Simulation summary

| Compound | Space group | Method | Result |
|---|---|---|---|
| MgCu5Au6 | Immm | r2SCAN meta-GGA | average Bader volume of Mg 5.2 Å3; average Bader volume of Cu 11.3 Å3; average Bader volume of Au 19.5 Å3 |
| Rb2Sn2SeS2 | C2/m | r2SCAN+rVV10 | average Bader volume of Rb 27.9 Å3; average Bader volume of Sn 25.6 Å3; average Bader volume of Se 37.2 Å3; average Bader volume of S 35.3 Å3 |
| Sc4Co3 | R-3m | r2SCAN meta-GGA | average Bader volume of Sc 12.3 Å3; average Bader volume of Co 23.7 Å3 |
| LaCeO2Se | P3m1 | r2SCAN meta-GGA | average Bader volume of La 19.8 Å3; average Bader volume of Ce 19.2 Å3; average Bader volume of O 15.2 Å3; average Bader volume of Se 32.4 Å3 |
| CsLiCeCl6 | P-31c | r2SCAN+rVV10 | average Bader volume of Cs 38.9 Å3; average Bader volume of Li 3.7 Å3; average Bader volume of Ce 17.6 Å3; average Bader volume of Cl 34.5 Å3 |
| Li8LuO6 | R-3 | r2SCAN meta-GGA | average Bader volume of Li 2.9 Å3; average Bader volume of Lu 11.2 Å3; average Bader volume of O 17.0 Å3 |
| NaScB2O5 | P2_1/c | r2SCAN meta-GGA | average Bader volume of Na 8.7 Å3; average Bader volume of Sc 8.4 Å3; average Bader volume of B 1.5 Å3; average Bader volume of O 15.7 Å3 |
| Pd6Ag3Ge | P2_1/m | r2SCAN meta-GGA | average Bader volume of Pd 16.0 Å3; average Bader volume of Ag 16.0 Å3; average Bader volume of Ge 12.4 Å3 |
| cubic Rb2KYF6 | - | r2SCAN meta-GGA | average Bader volume of Rb 29.6 Å3; average Bader volume of K 17.6 Å3; average Bader volume of Y 12.0 Å3; average Bader volume of F 18.8 Å3 |
| Ti4Ni3Pd | R-3m | r2SCAN meta-GGA | average Bader volume of Ti 10.4 Å3; average Bader volume of Ni 16.8 Å3; average Bader volume of Pd 20.1 Å3 |
| CaPdIn4 | Cmcm | r2SCAN meta-GGA | average Bader volume of Ca 15.3 Å3; average Bader volume of Pd 22.9 Å3; average Bader volume of In 25.9 Å3 |
| FeIr | C2/m | r2SCAN meta-GGA | average Bader volume of Fe 10.0 Å3; average Bader volume of Ir 16.6 Å3 |